| compound | space group | method | total magnetic moment per atom [μ_B/atom] |
|---|---|---|---|
| BaAmVO4 | I4mm | r²SCAN+U | 1.14 |